the reaction CH2CN(CH2)CH2* → CH2CNCH2* + CH2* on Si-terminated NiSi2(111) / optB88-vdW//rev-vdW-DF2 (remark: the same calculation in rev-vdW-DF2 missed its lab check) / activation barrier from the adsorbed reactant 1.61 eV
decomposition of adsorbed CH2CCH to adsorbed CHCCH and adsorbed H on the nitrogen-terminated (10-11) face of ε-TaN / rev-vdW-DF2 (remark: this method missed its lab check) / activation barrier from the adsorbed reactant 1.70 eV
reaction Ti(N(CH3)2)(Cp)* → Ti(Cp)* + N(CH3)2* on Si-terminated TiSi(210) (axes b < c < a) / rev-vdW-DF2 (remark: this method missed its lab check) / activation barrier from the adsorbed reactant 1.13 eV
the reaction SiF3I* → SiF3* + I* on Si-terminated hexagonal MoSi2(10-11) / RPBE//rev-vdW-DF2 (remark: the reactant is unbound in this method, so this means little) / activation barrier from the adsorbed reactant 0.58 eV
F-transfer step from adsorbed Al(CH3)F2 to the Mo(321) surface, Al(CH3)F2* → Al(CH3)F* + F* / optB88-vdW//rev-vdW-DF2 (remark: the same calculation in rev-vdW-DF2 missed its lab check) / activation barrier from the adsorbed reactant 0.32 eV / energy of the transition state relative to the gas-phase reactant -2.09 eV
CCHCC* → CCHC* + C* on Ir(211) / rev-vdW-DF2 (remark: this method missed its lab check) / activation barrier from the adsorbed reactant 1.52 eV
the reaction AlH2* → AlH* + H* on Ru(0001) / rev-vdW-DF2 (remark: this method missed its lab check) / activation barrier from the adsorbed reactant 0.06 eV
cleavage of hydrogen from surface-bound CH2CH, with CH2C and H both staying adsorbed, on Al3Ta(110) terminated by aluminum / rev-vdW-DF2 (remark: this method missed its lab check) / activation barrier from the adsorbed reactant 0.75 eV
reaction Co(iPr-dad)* → Co* + iPr-dad* on Si-terminated CoSi2(111), iPr-dad: 1,4-diisopropyl-1,4-diazabutadiene / RPBE//rev-vdW-DF2 (remark: the saddle has no imaginary mode on a rigid slab; the surface itself rearranges; a much lower path may exist; DFT didn't follow the whole path) / activation barrier from the adsorbed reactant 1.31 eV
H-transfer step from adsorbed NH2 to the Co(0001) surface, NH2* → NH* + H* / optB88-vdW//rev-vdW-DF2 (remark: the same calculation in rev-vdW-DF2 missed its lab check) / activation barrier from the adsorbed reactant 0.76 eV
the reaction O2* → 2 O* on Si-terminated Mo3Si(110) / r²SCAN+rVV10//rev-vdW-DF2 (remark: the same calculation in rev-vdW-DF2 missed its lab check; it probably has a faster way to split) / activation barrier from the adsorbed reactant 0.06 eV / energy of the transition state relative to the gas-phase reactant -2.28 eV
dissociation of Al(Me-amd)(C2H5)* into Al(Me-amd)* and C2H5* on Al/Ir-terminated IrAl(110), Me-amd: N,N'-dimethylacetamidinate / RPBE//rev-vdW-DF2 (remark: an earlier saddle may be higher; the top lies below the separated reactants or products) / activation barrier from the adsorbed reactant -0.13 eV
surface reaction CH2NH2(ads) → CHNH2(ads) + H(ads) on C49-TiSi2(021) with Si termination (lattice parameters a < c < b) / r²SCAN+rVV10//rev-vdW-DF2 (remark: the same calculation in rev-vdW-DF2 missed its lab check) / activation barrier from the adsorbed reactant 1.46 eV
*MoO(NH3)Cl4 → *MoO(HCl)(NH2)Cl3 on β-Mo2N(001) (Mo/N termination) / optB88-vdW//rev-vdW-DF2 (remark: the same calculation in rev-vdW-DF2 missed its lab check) / activation barrier from the adsorbed reactant 1.86 eV
reaction Ru(tmm)(CO)* → Ru(tmm)* + CO* on Ru/Si-terminated CsCl-type RuSi(110), tmm: trimethylenemethane / RPBE//rev-vdW-DF2 / activation barrier from the adsorbed reactant 0.29 eV
Al(C2H5)Cl2_ads → Al(C2H5)Cl_ads + Cl_ads on aluminum-terminated theta-phase CuAl2(001) / RPBE//rev-vdW-DF2 / activation barrier from the adsorbed reactant 0.21 eV / energy of the transition state relative to the gas-phase reactant -0.64 eV
Cl-transfer step from adsorbed RhCl3 to the Rh(111) surface, RhCl3* → RhCl2* + Cl* / RPBE//rev-vdW-DF2 (remark: it probably has a faster way to split; the saddle is mainly another motion than the bond's breaking) / activation barrier from the adsorbed reactant 0.42 eV / energy of the transition state relative to the gas-phase reactant -2.68 eV
the reaction CH3NHCH2CH2N(CH3)CH3* → CH3N(CH3)CH2CH2NCH3* + H* on Ni/Si-terminated NiSi(111) / RPBE//rev-vdW-DF2 / activation barrier from the adsorbed reactant 0.61 eV / energy of the transition state relative to the gas-phase reactant 0.47 eV
SiCl3CH3* → CH3* + SiCl3* on Si-terminated TaSi2(10-12) / RPBE//rev-vdW-DF2 (remark: the reactant is unbound in this method, so this means little) / activation barrier from the adsorbed reactant 1.95 eV
cleavage of hydrogen from surface-bound CHCHCHCCH, with CHCCHCHC and H both staying adsorbed, on NbSi2(10-12) terminated by silicon / r²SCAN+rVV10//rev-vdW-DF2 (remark: the same calculation in rev-vdW-DF2 missed its lab check) / activation barrier from the adsorbed reactant 0.91 eV
the reaction Ni(Cp)* → Ni(cyclo[CCHCHCHCH])* + H* on Ni(111) / optB88-vdW//rev-vdW-DF2 (remark: the same calculation in rev-vdW-DF2 missed its lab check; the barrier may be too low, as DFT didn't follow the whole path) / activation barrier from the adsorbed reactant 0.74 eV
H–I bond scission of HI* to H* + I* over the Al/Sc termination of Al3Sc(111) / optB88-vdW//rev-vdW-DF2 (remark: the same calculation in rev-vdW-DF2 missed its lab check; the saddle is mainly another motion than the bond's breaking) / activation barrier from the adsorbed reactant 0.11 eV / energy of the transition state relative to the gas-phase reactant -0.45 eV
CH3N(CH3)CHC(CH3)O dissociation into CH3N(CH)CH3 and CH3CO on the Ni-terminated (100) surface of δ-Ni2Si (lattice axes b < a < c) / optB88-vdW//rev-vdW-DF2 (remark: the same calculation in rev-vdW-DF2 missed its lab check) / activation barrier from the adsorbed reactant 1.35 eV
decomposition of adsorbed Pt(CH2CHCH2)(CH2CCH2) to adsorbed Pt(CH2CHCH2) and adsorbed CH2CCH2 on the Pt(111) surface / r²SCAN+rVV10//rev-vdW-DF2 (remark: the same calculation in rev-vdW-DF2 missed its lab check; the saddle has no imaginary mode on a rigid slab) / activation barrier from the adsorbed reactant 0.27 eV